Computed values

DFT (r2SCAN) gives YGe2 in Cmcm a density of 6.03 g/cm³, an energy above competing phases of 33 meV/atom, a cohesive energy of 4.61 eV/atom and a states at Fermi level of 0.43 per eV per atom.